{"compound": "TlSnSbO6", "space_group": "P312", "method": "r2SCAN", "bulk modulus K [GPa]": 147}
{"compound": "ScVGa4", "space_group": "I-4m2", "method": "r2SCAN", "bulk modulus K [GPa]": 88}